Simulation summary

formula, space group, method, spin magnetic moment of Zr [μB]
ZrCl3, P63/mcm, vdW-DF3-opt2, 0.00